First-principles data

According to DFT-PBEsol, BaSrCa2Zn2Te6 (Amm2) has a volume of 31.1 Å³/atom.